First-principles data

bare Ru(0001), tetrakis(dimethylamido)hafnium adsorbed on a full inhibitor layer of butylphosphonic acid (bound by BuPO3H2 → PC4H10O3* + ½ H2; 5.7 per nm²), less one molecule per cell,, 1.57 nm² cell
functional: r2SCAN+rVV10
remark: not checked against measurements; the reference layer relaxed to a lower form
adsorption energy for molecular (undissociated) adsorption, negative if favorable: -0.64 eV

α-cristobalite SiO2(101) with 4.9 Si-H per nm², (dimethylamino)trimethylsilane adsorbed, 1.63 nm² cell
functional: HSE06-D3(BJ)//r2SCAN+rVV10
remark: not checked against measurements
adsorption energy for molecular (undissociated) adsorption, negative if favorable: -0.52 eV

bare W(110), tetrakis(dimethylamido)hafnium adsorbed on a full inhibitor layer of bis(dimethylamino)dimethylsilane (bound by SiMe2(NMe2)2 → SiC4H12N* + C2H6N*; 1.3 per nm²), 1.48 nm² cell
functional: optB88-vdW//r2SCAN+rVV10
remark: not checked against measurements
adsorption energy for molecular (undissociated) adsorption, negative if favorable: -0.93 eV

clean Mo(110), Mo(C6H6)2 adsorbed on a full inhibitor layer of acetic acid (bound by AcOH → C2H3O* + O* + ½ H2; 3.9 per nm²), less one molecule per cell,, 1.54 nm² periodic slab model
functional: optB88-vdW//r2SCAN+rVV10
remark: not checked against measurements; a structure isn't fully relaxed
adsorption energy for molecular (undissociated) adsorption, negative if favorable: -1.24 eV

amorphous Ta2O5 with 4.7 OH per nm², MoCl5 adsorbed on a full inhibitor layer of ethanol (bound by EtOH + OH* → C2H5O* + H2O; 4.7 per nm²), 1.27 nm² cell
functional: r2SCAN+rVV10
remark: not checked against measurements; it binds more strongly between the inhibitors; one patch of a glass that a learned potential made; the slab has a lower form
adsorption energy for molecular (undissociated) adsorption, negative if favorable: -0.56 eV

amorphous Al2O3 surface with an OH density of 7.2 nm⁻², Mo(CO)6 adsorbed on a full inhibitor layer of pyridine (bound by pyridine → pyridine*; 0.9 per nm²), 1.11 nm² periodic slab model
functional: rev-vdW-DF2//r2SCAN+rVV10
remark: not checked against measurements; one patch of a glass that a learned potential made; the slab has a lower form
adsorption energy for molecular (undissociated) adsorption, negative if favorable: -0.70 eV

amorphous HfO2 surface with an OH density of 6.7 nm⁻², H2O adsorbed on a full inhibitor layer of aniline (bound by aniline + OH* → C6H6N* + H2O; 4.2 per nm²), 1.19 nm² periodic slab model
functional: r2SCAN+rVV10
remark: this method missed its lab check on layers' densities and losses; one patch of a glass that a learned potential made
adsorption energy for molecular (undissociated) adsorption, negative if favorable: -1.05 eV

clean Cu(111), tetrakis(dimethylamido)hafnium adsorbed on a full inhibitor layer of trichloro(propyl)silane (bound by Si(nPr)Cl3 → SiC3H7Cl2* + Cl*; 2.0 per nm²), 1.48 nm² periodic slab model
functional: rev-vdW-DF2//r2SCAN+rVV10
remark: not checked against measurements
adsorption energy for molecular (undissociated) adsorption, negative if favorable: -0.64 eV